Simulation summary

r²SCAN molecular dynamics run on WSe2, recoiling Se atom, 2H polytype, bonded to 3 W, 150-atom cell at 0 K, at r2SCAN+rVV10's lattice, kicked along [0.8 -1 0.2 -0.14], 60° from pointing at a bonded neighbour, on a line that passes 1.5 Å from the Se atom 3.0 Å ahead finished: max. KE of any other atom (E_PKA = 6.91 eV) = 1.3 eV, max. KE of any other atom (E_PKA = 9.95 eV) = 1.3 eV, max. KE of any other atom (E_PKA = 11.9 eV) = 1.5 eV, max. KE of any other atom (E_PKA = 14.3 eV) = 1.4 eV, max. KE of any other atom (E_PKA = 17.2 eV) = 1.8 eV
r²SCAN molecular dynamics run on IGZO (InGaZnO4), PKA on the O sublattice, layered, Ga/Zn-ordered structure, axes b < a < c, bonded to 3 In and 1 Zn, 182-atom cell at 0 K, kicked about 3° off [010], 43° from pointing at a bonded neighbour, on a line that passes 0.2 Å from the O atom 3.3 Å ahead finished: max. KE of any other atom (E_PKA = 11.9 eV) = 0.7 eV, max. KE of any other atom (E_PKA = 13.1 eV) = 0.7 eV
r²SCAN molecular dynamics run on aluminum fluoride (AlF3), PKA on the F sublattice, α-AlF3 structure, bonded to 2 Al, 176-atom cell at 0 K, kicked about 3° off [11-20], 39° from pointing at a bonded neighbour, on a line that passes 0.2 Å from the F atom 4.8 Å ahead finished: max. KE of any other atom (E_PKA = 11.9 eV) = 2.1 eV, max. KE of any other atom (E_PKA = 14.3 eV) = 2.8 eV, max. KE of any other atom (E_PKA = 17.2 eV) = 3.7 eV, max. KE of any other atom (E_PKA = 20.6 eV) = 4.8 eV, max. KE of any other atom (E_PKA = 22.6 eV) = 5.5 eV, max. KE of any other atom (E_PKA = 24.8 eV) = 6.2 eV
r²SCAN molecular dynamics run on boron nitride (BN), PKA on the B sublattice, hexagonal BN structure, bonded to 3 N, 192-atom cell at 0 K, at r2SCAN+rVV10's lattice, kicked about 3° off [-1010], 3° from pointing at a bonded neighbour, on a line that passes 0.1 Å from the N atom 1.4 Å ahead finished: max. KE of any other atom (E_PKA = 39.1 eV) = 28.0 eV, max. KE of any other atom (E_PKA = 42.8 eV) = 31.1 eV